Simulation summary

[a mean-field microkinetic model on optB88-vdW//rev-vdW-DF2 (worse than guessing on published processes)] thermal ALD of NiSi on Ni/Si-terminated NiSi(111) from Ni(Me-amd)2, then SiCl4, then H2, doses: 10 Pa for 2 s then 100 Pa for 10 s then 100 Pa for 10 s, with 5 s purges, Me-amd: N,N'-dimethylacetamidinate (remark: this model missed its lab check; growth from the precursor alone may be false; the precursor already loosens a ligand as it lands; the model has no sink for the precursor's carbon, so any that stays limits growth; unlimited, CVD-like growth from an endless supply of gas, off the film's composition, with solid C favoured): net GPC (Ni, 200 °C) = 1.6 atoms/nm², net GPC (Si, 200 °C) = 0.00 atoms/nm², net GPC (Ni, 300 °C) = 100 atoms/nm², net GPC (Si, 300 °C) = 0.00 atoms/nm²
[a mean-field microkinetic model on rev-vdW-DF2 (worse than guessing on published processes)] thermal ALD of NiSi2 on Si-terminated NiSi2(111) using Ni(CO)4 and then Si2H6, doses: 10 Pa for 2 s then 100 Pa for 10 s, with 5 s purges (remark: this model missed its lab check; growth from the precursor alone may be false; the model has no sink for the precursor's carbon, so any that stays limits growth; self-limited growth): net GPC (Ni, 200 °C) = 0.60 atoms/nm², net GPC (Si, 200 °C) = 1.2 atoms/nm²
[a mean-field microkinetic model on RPBE//rev-vdW-DF2 (worse than guessing on published processes)] thermal ALD of Ni2Si on Ni-terminated δ-Ni2Si(100) (axes b < a < c) from NiCp(NO), then SiCl4, then H2, doses: 10 Pa for 2 s then 100 Pa for 10 s then 100 Pa for 10 s, with 5 s purges (remark: this model missed its lab check; the precursor already loosens a ligand as it lands; the model has no sink for the precursor's carbon, so any that stays limits growth; no growth of Ni2Si, with solid SiO2 favoured; that may be false, as this functional puts deposition too far uphill): net GPC (Ni, 100 °C) = 0.00 atoms/nm², net GPC (Si, 100 °C) = 0.00 atoms/nm²